At the PBEsol+U level, HfZr2TiSe8 in P-4m2 (remark: doubtful: the gap is so narrow that the bands may be inverted) shows an orientationally averaged effective hole mass (harmonic average) of 0.420 m_e.